{"compound": "ferroelectric orthorhombic HfO2", "system": "interstitial Ag atom, in the lowest form on its migration path", "method": "DFT-PBEsol", "remark": "a rival form or path lies close; the supercell may bias an open shell's anisotropy; not checked against measurements", "lowest eigenvalue of the elastic dipole tensor in charge state 0 (positive for lattice expansion) [eV]": 15.7, "intermediate principal elastic dipole component, charge 0 (sign convention: positive = expansive) [eV]": 23.5, "highest principal component of the elastic dipole tensor, P_max (charge state 0, positive for expansion of the host) [eV]": 30.8}
{"compound": "polar orthorhombic (Pca21) Hf0.5Zr0.5O2 with Ce on 6.25% of the cation sites", "system": "(111) film at -2% biaxial strain, one quasi-random Hf15Zr15Ce2O64 cell, lowest unconstrained path found for polarization reversal in 32 formula units", "method": "HSE06 on r²SCAN+rVV10 geometries", "calculated E_gap (at the transition state) [eV]": 4.0}
{"compound": "clean surface of InGaZnO4 in the amorphous phase", "system": "surface Ga atom (bonded to 3 O, and to N of the adsorbate; 1.1 Å below the adsorbate-free surface's top heavy atom) beside intact adsorbed SiH(NMe2)3, coverage 0.86 per nm²", "method": "r²SCAN ΔSCF on r²SCAN+rVV10 geometries", "remark": "its lab check passed, but had no case like this; one small patch, and a learned potential made the glass; its calibration, in a metal, may not carry over; at best metastable, as a reacted form is lower; a bond of the surface opens", "Ga 2p3/2 binding energy (referenced to the vacuum level of the adsorbate-free surface, calibrated to one measured line) [eV]": 1123.58}
{"compound": "gaseous RuF2(NH2)⁻", "system": "triplet, anion of: amidodifluororuthenium", "method": "r²SCAN-D4//ωB97X-D3(BJ)", "electronic spin-state splitting E_quintet − E_triplet [eV]": 0.33}
{"compound": "gaseous Si(OMe)3(OAc)⁻", "system": "doublet, anion of: (acetato)trimethoxysilane", "method": "ωB97X-D3(BJ)", "remark": "the ion is at best metastable", "maximum Hirshfeld spin on an individual OCH₃ fragment": 0.01, "Hirshfeld spin population on the acetato ligand": 0.94}
{"compound": "β-Si3N4", "space_group": "P6_3/m, hexagonal", "system": "interstitial O atom adjacent to an O atom occupying a N lattice site, charge -1, on the N site with 3 Si at 1.73 Å, atom: O with 2 Si at 1.64 Å, part of the defect", "method": "r²SCAN ΔSCF", "remark": "such values missed their lab check", "ΔEB(O 1s) relative to O_N (q = +1) [eV]": -2.77, "O 1s initial-state CLS vs. O_N (q = +1) [eV]": -3.10, "core-hole screening contribution to the O 1s binding-energy shift with respect to substitutional O_N with charge +1 [eV]": 0.33}
{"compound": "gas-phase reaction Zr(MeCp)2Me(OMe) + H2O → Zr(MeCp)2Me(OH) + MeOH", "method": "transition-state theory on ωB97M-V//PBE0-D3(BJ)", "remark": "not checked against measurements; the saddle lies below the separated products; the barrier from the reactants' complex may be much higher", "common logarithm of the pseudo-unimolecular rate constant in s⁻¹ at 200 °C with the co-reactant at 100 Pa": -0.2, "common logarithm of the pseudo-unimolecular rate constant in s⁻¹ at 300 °C with the co-reactant at 100 Pa": 0.1, "common logarithm of the pseudo-unimolecular rate constant in s⁻¹ at 400 °C with the co-reactant at 100 Pa": 0.3}
{"compound": "clean Mo(110)", "system": "reaction TaCl5 → TaCl4* + Cl* at a full inhibitor layer of (dimethylamino)trimethylsilane (bound by SiMe3(NMe2) → SiC5H14N* + ½ H2; 2.0 per nm²), 1.54 nm² cell, gas at 10 Pa", "method": "transition-state theory on rev-vdW-DF2//r²SCAN+rVV10", "remark": "not checked against measurements; from a constrained structure, not a true saddle; the inhibitors move aside, over an unknown barrier; the top may be a constrained point on the way into the layer; with estimated vibrations", "base-10 logarithm of the per-site net rate in s⁻¹ at 250 °C, assuming no competing reactions": 2.8, "base-10 logarithm of the per-site net rate in s⁻¹ at 400 °C, assuming no competing reactions": 2.1, "base-10 logarithm of the per-site net rate in s⁻¹ at 550 °C, assuming no competing reactions": 1.7}
{"compound": "aqueous conversion of [Cd(NH2OH)2(H2O)5]²⁺ (distorted pentagonal bipyramidal, singlet, ligand bound by 1 O on N and 1 amine N, protonated at O on N and amine N) to [Cd(NH2OH)2(H2O)4]²⁺ (octahedral, singlet, ligand bound by 2 amine N, protonated at O on N ×2)", "system": "balanced by liquid water; ligand, in any protonation state: hydroxylamine", "method": "r²SCAN-D4/SMD//B3LYP-D4 with no outer waters", "remark": "not checked against measurements", "standard-state Gibbs free energy change (25 °C) [kJ mol⁻¹]": 3.5}
{"compound": "reaction Zr(N(CH3)2)2* + H* → Zr(N(CH3)2)* + HN(CH3)2* on Si-terminated ZrSi2(021) (axes c < a < b)", "method": "optB88-vdW//rev-vdW-DF2", "remark": "this method puts whole depositions too far uphill", "reaction energy at infinite separation of the adsorbed species [eV]": 0.54}
{"compound": "4H-SiC", "system": "Si self-interstitial, 4H polytype, charge +4, atom: Si with 4 C at 1.82 to 1.83 Å and 6 Si at 2.39 to 2.40 Å, part of the defect", "method": "DFT (r2SCAN)", "net Bader charge on Si in the ground state [e]": 2.90}
{"compound": "IrF6 + HN(CH3)2 → Ir(N(CH3)2)F5 + HF (protonolysis, gas phase)", "method": "ωB97X-D3(BJ)", "bond length r(Ir–F) (reactant 1, reacting bond) [Å]": 1.83, "Mayer bond order of the first reactant's reacting iridium–fluorine bond": 0.96, "q(Ir) (Hirshfeld, reactant 1) [e]": 0.87, "H–N bond length (reacting bond, second reactant) [Å]": 1.01, "MBO(H–N) for the reacting bond in the second reactant": 0.98}
{"compound": "Si3N4 on polar-face Al0.25Ga0.75N", "system": "Si atom (bonded to 3 N at 1.70 Å; 2.1 Å from the defect's centre; 1.0 Å into the amorphous Si3N4 from the interface at the N face (000-1) of Al0.25Ga0.75N) at an N vacancy (charge +3; 1.8 Å into the amorphous Si3N4 from the interface at the N face (000-1) of Al0.25Ga0.75N) in a stack", "method": "hybrid DFT (HSE06)", "remark": "one small model of the interface", "ground-state intrinsic atomic orbital charge q_IAO of Si [e]": 1.48}
{"compound": "amorphous SiO2 with 4.1 OH per 100 Å² of surface", "system": "reaction O-H* + MoO2Cl2 → O-MoO2Cl* + HCl at a full inhibitor layer of benzotriazole (bound by benzotriazole + OH* → C6H4N3* + H2O; 2.1 per nm²), 1.45 nm² cell, gas at 10 Pa", "method": "transition-state theory on optB88-vdW//r²SCAN+rVV10", "remark": "not checked against measurements; one patch of a glass that a learned potential made; the slab has a lower form; with estimated vibrations", "Arrhenius Ea of the reaction from the adsorbed state at 400 °C [eV]": 1.36, "log10(k/s⁻¹) from the adsorbed state at 400 °C": 3.1, "log10 of the back-reaction rate constant in s⁻¹ at 400 °C": 9.9, "Ea for desorption of the gaseous product (Arrhenius, 400 °C) [eV]": 0.47, "log10 of the first-order rate constant for desorption of the gaseous product in s⁻¹ at 400 °C": 11.6, "log10 of the fraction of impinging molecules that react at 400 °C": -5.7}
{"compound": "NH(a) → H(a) + N(a) dissociation step on the Si-terminated NiSi2(111) facet", "method": "r²SCAN+rVV10//rev-vdW-DF2", "remark": "the same calculation in rev-vdW-DF2 missed its lab check", "intrinsic activation energy of the surface step, from the adsorbed reactant [eV]": 1.31}
{"compound": "Ir(acac)(CO)2 adsorbed on Al/Ir-terminated IrAl(110)", "system": "acac: acetylacetonate", "method": "r²SCAN+rVV10//rev-vdW-DF2", "remark": "the same calculation in rev-vdW-DF2 missed its lab check on binding energies", "adsorption Gibbs free energy ΔG_ads(T, p) at T = 200 °C and p = 10 Pa, harmonic approximation [eV]": -1.66, "adsorption Gibbs free energy ΔG_ads(T, p) at T = 300 °C and p = 10 Pa, harmonic approximation [eV]": -1.36, "adsorption Gibbs free energy ΔG_ads(T, p) at T = 400 °C and p = 10 Pa, harmonic approximation [eV]": -1.06}
{"compound": "gaseous HfF2(NMe2)2⁻", "system": "doublet, anion of: bis(dimethylamido)difluorohafnium", "method": "ωB97X-D3(BJ)", "remark": "the ion is at best metastable", "Hf–F distance (center to ligand) [Å]": 1.992, "Hf–N distance (center to ligand) [Å]": 2.109, "∠F–Hf–F [deg]": 176, "fluorine–hafnium–nitrogen angle [deg]": 91, "∠N–Hf–N [deg]": 131}
{"compound": "amorphous In-Ga-Zn oxide (In:Ga:Zn = 4:2:3)", "system": "O atom (neighbours Ga at 1.88 Å (which has 4 O), In at 2.19 Å (5 O), In at 2.33 Å (6 O), In at 2.41 Å (6 O); 2.99 Å from the defect) at an O vacancy (charge +1; the missing O was bonded to 1 In and 2 Ga; nearest metals Ga at 1.8 Å, In at 1.9 Å, Ga at 2.9 Å, In at 3.0 Å and Zn at 3.3 Å)", "method": "DFT (r2SCAN)", "remark": "not checked against measurements; a learned potential made the glass; this form is never the stable one in HSE06", "A_iso(¹⁷O) [MHz]": -30.2, "principal ¹⁷O hyperfine coupling constant of smallest magnitude [MHz]": -18.4, "¹⁷O hyperfine coupling Ayy (intermediate-magnitude principal value) [MHz]": -18.6, "oxygen-17 principal hyperfine parameter A of largest magnitude [MHz]": -53.5}
{"compound": "clean Al(111)", "system": "O atom (in Cl2MoO; bonded to Mo, and to Al of the surface) of the adsorbed product of the step MoO2Cl2 → MoOCl2* + O*, coverage 0.91 per nm²", "method": "r²SCAN on r²SCAN+rVV10 geometries", "remark": "the product may have lower forms", "O Bader charge (ground state) [e]": -1.25, "Bader charge on core-ionised O, counting the hole's positive charge [e]": -0.82, "ΔN_Bader of the adsorbate (core-hole state minus ground state, overestimates charge transfer)": 0.79}
{"compound": "first intermediate in the aqueous cleavage of the Si-C bond of SiF3-CH3 (a cluster model of a low-k organosilicate) by HF2⁻", "system": "3 further explicit waters, etchant at 1 mol/L, associative path; at this point: adduct", "method": "B3LYP-D4/C-PCM", "Si–C_LG distance (LG: leaving group) [Å]": 1.858}
{"compound": "GaP", "system": "Ga vacancy, charge 0, spin 3/2, about Td symmetry, nucleus: Ga with 4 P at 2.36 to 2.37 Å, 5.98 Å from the atom with the most spin, mean of 12 alike", "method": "hybrid DFT (HSE06)", "remark": "the isotropic part lacks core polarization", "isotropic hyperfine parameter a(⁶⁹Ga) [MHz]": 1.89, "⁶⁹Ga anisotropic hyperfine parameter b (A∥ = a + 2b) [MHz]": 0.69}
{"compound": "Si(100)-(2×1), with one H on each dimer atom", "system": "Si atom (in C8H11O2Si; bonded to 2 O and C, and to Si of the surface) of the adsorbed product of the step Si-H* + SiPh(OMe)3 → Si-SiPh(OMe)2* + MeOH, coverage 0.85 per nm²", "method": "HSE06 ΔSCF on r²SCAN+rVV10 geometries", "remark": "its lab check passed, but had no case like this; the product may have lower forms", "Si 2p3/2 binding energy (referenced to the vacuum level of the adsorbate-free surface, calibrated to one measured line) [eV]": 105.62, "XPS chemical shift of Si 2p3/2 from the substrate component [eV]": 1.71}
{"compound": "amorphous In-Zn oxide (In:Zn = 1:1)", "system": "In atom (bonded to 5 O; 3.51 Å from the defect) at an O vacancy (charge 0; the missing O was bonded to 1 In and 3 Zn; nearest metals Zn at 1.5 Å, Zn at 1.7 Å, Zn at 1.7 Å, Zn at 2.7 Å and In at 3.0 Å)", "method": "HSE06 on r²SCAN geometries", "remark": "such values missed their lab check, which had only other elements; a learned potential made the glass; it may ionize in a larger cell; includes a lasting rearrangement of the glass", "¹¹⁵In nuclear quadrupole coupling constant (C_Q) [MHz]": 192}
{"compound": "first transition state in the aqueous cleavage of the Si-N bond of Si(NH2)2(OH)-NHSiH3 (a cluster model of silicon nitride) by HF with acetic acid", "system": "3 further explicit waters, etchant at 1 mol/L, its parts already together, associative path; at this point: Si-F forms", "method": "B3LYP-D4/C-PCM", "Si–N_LG distance (LG: leaving group) [Å]": 1.706, "absolute value of the imaginary frequency [cm-1]": 128, "d(Si–F) of the forming bond [Å]": 2.419, "∠(incoming group···central atom–leaving group) [deg]": 79}
{"compound": "one Pt atom on a substrate-free 1T-SnS2 single layer with an isolated S vacancy in the upper atomic plane of S", "system": "where it lands from below", "method": "r²SCAN+rVV10", "remark": "this method missed its lab check", "signed height from the midplane of the layer, positive above [Å]": -1.92}
{"compound": "AlN", "space_group": "P6_3mc, hexagonal", "system": "ordered alloy with boron at a site fraction x = 1/2 on the aluminum sublattice, wurtzite structure, neutral AlBN2 cell of symmetry P3m1, B fills whole (0001) planes, in tension along [0001], other stresses relaxed", "method": "DFT (r2SCAN)", "d_min(Al–N) at peak stress (neighbor pairs of the unstrained lattice) [Å]": 1.81, "maximum Al–N bond length at peak stress (bonds as defined in the unstrained crystal) [Å]": 2.28, "d_min(B–N) at peak stress (neighbor pairs of the unstrained lattice) [Å]": 1.71, "maximum B–N bond length at peak stress (bonds as defined in the unstrained crystal) [Å]": 1.73}
{"compound": "clean W(110)", "system": "(cyclopentadienyl)trimethoxohafnium adsorbed on a full inhibitor layer of acetylacetone (enol) (bound by Hacac → C5H7O2* + ½ H2; 2.7 per nm²), less one molecule per cell,, 1.48 nm² cell", "method": "r²SCAN+rVV10", "nearest-neighbour distance from the molecule's C to surface W [Å]": 2.18, "z(Hf, precursor) − z(top heavy atom, undisturbed layer) [Å]": 0.9, "net molecular charge in the adsorbed state (Bader partitioning) [e]": -1.15}
{"compound": "Cu", "space_group": "Fm-3m, cubic", "system": "suspended (100)-oriented film, 1.07 nm in thickness,, 6 atomic layers, with 7.8 H atoms/nm² adsorbed in an ordered layer on the top face", "method": "RPBE on rescaled r²SCAN geometries", "remark": "this method missed its lab check on elements' work functions", "(Φ_top + Φ_bottom)/2 [eV]": 4.34}
{"compound": "Si(C4H3O5)(OH)3²⁻ ion in water solution", "system": "trigonal bipyramidal, singlet, ligand bound by 1 alcohol O and 1 carboxyl O; ligand, in any protonation state: L-malate", "method": "ωB97M-V/SMD//B3LYP-D4 with 12 explicit outer waters", "summed IAO partial charge of the outer waters [e]": -0.47}
{"compound": "the reaction Ru(cyclo[CCHCHCHCH])(C2H5)(CO)2* → Ru(C2H5)(CO)2* + cyclo[CCHCHCHCH]* on Ru(0001)", "method": "optB88-vdW//rev-vdW-DF2", "remark": "the same calculation in rev-vdW-DF2 missed its lab check; a ligand is bound by another atom than usual", "intrinsic activation energy of the surface step, from the adsorbed reactant [eV]": 1.17}
{"compound": "(111)-oriented CoSi2 with a bare surface ending in the atomic planes Si, Co, Si", "system": "intact adsorbed C2H2, coverage 0.91 per nm²", "method": "r²SCAN on r²SCAN+rVV10 geometries", "post-adsorption work function φ [eV]": 4.94}
{"compound": "C dangling bond (backed by three Si, a C adatom over a second-layer C) with added H near the interface of SiO2 on the polar faces of 4H-SiC (model 2)", "system": "0.4 Å into the amorphous SiO2 from interface 1, the Si face, (0001), of 4H-SiC against SiO2", "method": "HISS", "remark": "one site in one model; a metastable level in HSE06; a lower structure may be missing; the defect moves or rebonds away from this site; the same calculation in HSE06 missed its lab check", "(+2/+1) charge transition level above the VBM of 4H-SiC [eV]": 1.80, "(+1/0) charge transition level above the VBM of 4H-SiC [eV]": 0.34}